r2SCAN meta-GGA predicts that a (110) slab of ScTi4Ir5 (P4/mmm) (4.2 Å film) has a work function of 4.25 eV.
HSEsol gives the (010) surface of BaIn2Ga (Amm2) (10.1 Å film) a work function of 3.55 eV.
DFT (PBEsol) predicts that a (110) slab of ZrTi3V2C6 (C2/m) (8.7 Å film) has a work function of 3.96 eV.
DFT-LDA predicts that a (010) slab of Ta5Mo3 (C2/m) (8.0 Å film) has a work function of 3.64 eV.
r2SCAN+SOC predicts that a (100) slab of Ti2PdSi2 (P4/mbm) (12.4 Å film) has a work function of 3.73 eV.
vdW-DF3-opt1 predicts that a (0001) slab of Mn2Fe2Co (R-3m) (9.9 Å film) has a work function of 5.45 eV.
EV93 predicts that a (001) slab of BaCuGa2 (Cmcm) (3.5 Å film) has a work function of 3.22 eV.
HSE03+SOC gives an ultrathin sheet of Nb2AgF12 a work function of 9.00 eV.
r2SCAN meta-GGA gives a (0001) slab of Pd3Te2 (R32) (10.6 Å film) a work function of 5.11 eV.
r2SCAN meta-GGA gives the (110) surface of Nb3In (P4/mmm) (4.8 Å film) a work function of 4.58 eV.
r2SCAN+SOC gives the (001) surface of Ti5TaRu6 (Immm) (13.0 Å film) a work function of 4.55 eV.
r2SCAN meta-GGA gives a (11-20) slab of ScZrSnC (P6_3mc) (5.0 Å film) a work function of 3.23 eV.
HSE12s gives a (11-20) slab of Ti2SnN (R3m) (4.6 Å film) a work function of 3.52 eV.
r2SCAN+rVV10 predicts that a (100) slab of ordered Mn2Ga0.5Al2.5 (C2/m) (11.8 Å film) has a work function of 4.63 eV.
DFT (PBEsol) predicts that the (110) surface of Rh2NiGa3 (P4/mmm) (8.5 Å film) has a work function of 4.85 eV.
r2SCAN meta-GGA gives a (100) slab of RuNi8 (I4/mmm) (11.2 Å film) a work function of 4.45 eV.
r2SCAN+D3(BJ)-ATM predicts that the point defect I_Se in a sheet of InGaSeTe (1 in 9) (remark: doubtful) has a work function of 4.14 eV.
r2SCAN meta-GGA predicts that the (101) surface of GdFe2B2 (I4/mmm) (6.7 Å film) has a work function of 4.61 eV.
r2SCAN meta-GGA gives the (100) surface of CaPdAuAg (I-4m2) (4.2 Å film) a work function of 3.48 eV.
r2SCAN+rVV10 gives a (100) slab of SrPd2Al (Pmmn) (8.6 Å film) a work function of 3.53 eV.
HSE06 hybrid DFT predicts that a (001) slab of IrNi2 (I4/mmm) (10.3 Å film) has a work function of 4.74 eV.
SOGGA gives a (100) slab of Y2ZnSn (P2_1/m) (11.2 Å film) a work function of 3.74 eV.
vdW-DF-C09 predicts that a (10-11) slab of Ti7Co6 (R-3m) (8.3 Å film) has a work function of 3.36 eV.
DFT (PBEsol) predicts that the (110) surface of PtBi2 (Pnnm) (8.6 Å film) has a work function of 4.23 eV.
HISS gives the (10-10) surface of Sc3RhIn3Sn2 (P-62m) (19.0 Å film) a work function of 3.96 eV.
HSE06 hybrid DFT predicts that a (001) slab of Ba4PdAu (C2/c) (12.7 Å film) has a work function of 2.34 eV.
r2SCAN meta-GGA gives a (001) slab of PtCu2 (I4_1/amd) (11.1 Å film) a work function of 5.26 eV.
DFT (PBEsol) predicts that a (110) surface slab of NbVMn2 (about 10 Å thick, with Fe for the outermost Mn) has a work function of 4.54 eV.
AM05 gives a (11-20) slab of LaCo2 (P6/mmm) (7.8 Å film) a work function of 2.81 eV.
SOGGA gives the (100) surface of Ir2Co (C2/m) (14.0 Å film) a work function of 5.15 eV.
HSE12 predicts that a (100) slab of MgIrGe (P4/nmm) (8.2 Å film) has a work function of 4.33 eV.
DFT (PBEsol) predicts that a (110) slab of Y3Cu4Zn2 (C2/m) (11.6 Å film) has a work function of 3.60 eV.